Calculated properties

Task: estimate the r²SCAN result for CaNb4O6 (P4/mmm).
Answer: mean Bader effective charge Q_B of Ca 1.69 e, mean Bader effective charge Q_B of Nb 1.57 e and mean Bader effective charge Q_B of O -1.33 e

Task: estimate the r²SCAN result for Pt₄AcCe₂ (Immm, no. 71).
Answer: mean Bader effective charge Q_B of Ce 1.55 e, mean Bader effective charge Q_B of Ac 1.82 e and mean Bader effective charge Q_B of Pt -1.23 e

Task: estimate the r²SCAN result for SnRu₂Y₂ (Immm, no. 71).
Answer: mean Bader effective charge Q_B of Y 1.61 e, mean Bader effective charge Q_B of Ru -1.38 e and mean Bader effective charge Q_B of Sn -0.45 e

Q: What does r²SCAN give for CuSbP₂O₈ (P2₁/m, no. 11)?
A: The mean Bader effective charge Q_B of Cu is 1.31 e, the mean Bader effective charge Q_B of Sb is 2.56 e, the mean Bader effective charge Q_B of P is 3.86 e and the mean Bader effective charge Q_B of O is -1.45 e.

Task: estimate the r²SCAN result for Sn₄NiY (Cmmm, no. 65).
Answer: mean Bader effective charge Q_B of Y 1.56 e, mean Bader effective charge Q_B of Ni -0.42 e and mean Bader effective charge Q_B of Sn -0.28 e

Q: What does r²SCAN give for Ca2Pd3As2 (C2/m)?
A: The mean Bader effective charge Q_B of Ca is 1.40 e, the mean Bader effective charge Q_B of Pd is -0.48 e and the mean Bader effective charge Q_B of As is -0.67 e.

Q: What does r2SCAN+rVV10 give for ZrCoCsSe₃ (P2₁/m, no. 11)?
A: The mean Bader effective charge Q_B of Cs is 0.80 e, the mean Bader effective charge Q_B of Co is 0.46 e, the mean Bader effective charge Q_B of Zr is 1.98 e and the mean Bader effective charge Q_B of Se is -1.08 e.

Q: What does r²SCAN give for Al₅Sc₄La (P4/mmm, no. 123)?
A: The mean Bader effective charge Q_B of La is 0.97 e, the mean Bader effective charge Q_B of Sc is 1.29 e and the mean Bader effective charge Q_B of Al is -1.23 e.

Q: What does r²SCAN give for TlIF₄ (C2/c, no. 15)?
A: The mean Bader effective charge Q_B of Tl is 0.93 e, the mean Bader effective charge Q_B of I is 1.89 e and the mean Bader effective charge Q_B of F is -0.71 e.

Q: What does r²SCAN give for MnZn₃S₄ (P4̄3m, no. 215)?
A: The mean Bader effective charge Q_B of Zn is 0.97 e, the mean Bader effective charge Q_B of Mn is 1.23 e and the mean Bader effective charge Q_B of S is -1.03 e.

Q: What does r²SCAN give for AlSr₃O₄F (I4/mcm, no. 140)?
A: The mean Bader effective charge Q_B of Sr is 1.60 e, the mean Bader effective charge Q_B of Al is 2.53 e, the mean Bader effective charge Q_B of O is -1.62 e and the mean Bader effective charge Q_B of F is -0.87 e.

Q: What does r²SCAN give for Rh₂Zr (Pnma, no. 62)?
A: The mean Bader effective charge Q_B of Zr is 1.70 e and the mean Bader effective charge Q_B of Rh is -0.85 e.

Task: estimate the r²SCAN result for LaAu2As2 (I4/mmm).
Answer: mean Bader effective charge Q_B of La 1.63 e, mean Bader effective charge Q_B of Au -0.29 e and mean Bader effective charge Q_B of As -0.52 e

Task: estimate the r²SCAN result for GaSc₃O (Pm3̄m, no. 221).
Answer: mean Bader effective charge Q_B of Sc 1.33 e, mean Bader effective charge Q_B of Ga -2.38 e and mean Bader effective charge Q_B of O -1.62 e

Q: What does r²SCAN give for AgPdCa₂ (Fm3̄m, no. 225)?
A: The mean Bader effective charge Q_B of Ca is 1.34 e, the mean Bader effective charge Q_B of Pd is -1.55 e and the mean Bader effective charge Q_B of Ag is -1.13 e.

Task: estimate the r²SCAN result for Pd₄FeV (P4/mmm, no. 123).
Answer: mean Bader effective charge Q_B of V 1.08 e, mean Bader effective charge Q_B of Fe 0.68 e and mean Bader effective charge Q_B of Pd -0.44 e

Task: estimate the r²SCAN result for BaSrAg2S2F2 (P4mm).
Answer: mean Bader effective charge Q_B of Ag 0.30 e, mean Bader effective charge Q_B of Ba 1.59 e, mean Bader effective charge Q_B of Sr 1.65 e, mean Bader effective charge Q_B of S -1.07 e and mean Bader effective charge Q_B of F -0.86 e

Q: What does r²SCAN give for Pd₃MnHf₈ (P4/mmm, no. 123)?
A: The mean Bader effective charge Q_B of Mn is -0.76 e and the mean Bader effective charge Q_B of Pd is -1.50 e.

Q: What does r2SCAN+rVV10 give for NaBNH₅ (Pbca, no. 61)?
A: The mean Bader effective charge Q_B of Na is 0.87 e, the mean Bader effective charge Q_B of B is 1.95 e, the mean Bader effective charge Q_B of N is -1.48 e and the mean Bader effective charge Q_B of H is -0.27 e.

Task: estimate the r²SCAN result for Li2NiPdH6 (Fm-3m).
Answer: mean Bader effective charge Q_B of Li 0.91 e, mean Bader effective charge Q_B of Ni 0.20 e, mean Bader effective charge Q_B of Pd -0.08 e and mean Bader effective charge Q_B of H -0.32 e

Q: What does r²SCAN give for Al₃Y₉O₂ (P3̄m1, no. 164)?
A: The mean Bader effective charge Q_B of Y is 1.17 e, the mean Bader effective charge Q_B of Al is -2.26 e and the mean Bader effective charge Q_B of O is -1.61 e.

Q: What does r²SCAN give for InZr₃B (Pm3̄m, no. 221)?
A: The mean Bader effective charge Q_B of Zr is 1.33 e, the mean Bader effective charge Q_B of In is -1.61 e and the mean Bader effective charge Q_B of B is -2.38 e.

Task: estimate the r²SCAN result for Sn₂Cu₅Sc (P4/mmm, no. 123).
Answer: mean Bader effective charge Q_B of Sc 1.47 e, mean Bader effective charge Q_B of Cu -0.23 e and mean Bader effective charge Q_B of Sn -0.16 e

Q: What does r²SCAN give for RhTa₆Sb (Pm3̄, no. 200)?
A: The mean Bader effective charge Q_B of Ta is 0.47 e, the mean Bader effective charge Q_B of Rh is -1.63 e and the mean Bader effective charge Q_B of Sb is -1.19 e.

Q: What does r²SCAN give for Al₄CoLa₂Ge₂ (I4/mmm, no. 139)?
A: The mean Bader effective charge Q_B of La is 1.24 e, the mean Bader effective charge Q_B of Co is -3.95 e, the mean Bader effective charge Q_B of Al is 1.37 e and the mean Bader effective charge Q_B of Ge is -2.00 e.

Task: estimate the r²SCAN result for AgIr₂La₂ (Immm, no. 71).
Answer: mean Bader effective charge Q_B of La 1.45 e, mean Bader effective charge Q_B of Ir -1.26 e and mean Bader effective charge Q_B of Ag -0.37 e

Q: What does r²SCAN give for Ni₅LaGe₃ (Cmcm, no. 63)?
A: The mean Bader effective charge Q_B of La is 1.58 e, the mean Bader effective charge Q_B of Ni is -0.20 e and the mean Bader effective charge Q_B of Ge is -0.19 e.

Task: estimate the r²SCAN result for Zn₅CuRh₆ (Immm, no. 71).
Answer: mean Bader effective charge Q_B of Rh -0.43 e, mean Bader effective charge Q_B of Cu 0.22 e and mean Bader effective charge Q_B of Zn 0.47 e

Task: estimate the r2SCAN+rVV10 result for AuNbF10 (P-1).
Answer: mean Bader effective charge Q_B of Au 2.22 e, mean Bader effective charge Q_B of Nb 3.11 e and mean Bader effective charge Q_B of F -0.53 e

Q: What does r²SCAN give for MnAs₂ (Pnnm, no. 58)?
A: The mean Bader effective charge Q_B of Mn is 0.86 e and the mean Bader effective charge Q_B of As is -0.43 e.

Task: estimate the r²SCAN result for RhLi₂Rb₂O₄ (C2/m, no. 12).
Answer: mean Bader effective charge Q_B of Rb 0.82 e, mean Bader effective charge Q_B of Li 0.87 e, mean Bader effective charge Q_B of Rh 1.48 e and mean Bader effective charge Q_B of O -1.22 e

Q: What does r²SCAN give for cubic Laves phase Os₂U?
A: The mean Bader effective charge Q_B of U is 1.41 e and the mean Bader effective charge Q_B of Os is -0.70 e.